crystal & system & method & Pt-C bond length (bond that breaks during the reaction) [Å] & MBO of the Pt–C bond that breaks in the reaction & Al-H bond length (bond that breaks during the reaction) [Å] & MBO of the Al–H bond that breaks in the reaction & r_Pt–H (bond formed during the reaction) [Å] & Mayer bond index of the Pt-H bond that the reaction creates \\
\hline
transition state of the gas-phase ligand exchange PtH(MeCp)(CH3)2 + AlH3 → PtH2(MeCp)(CH3) + AlH2(CH3) & reaction step 1 of 2 on the singlet potential energy surface & ωB97X-D3(BJ) & 2.12 & 0.73 & 1.60 & 0.79 & 2.38 & 0.11 \\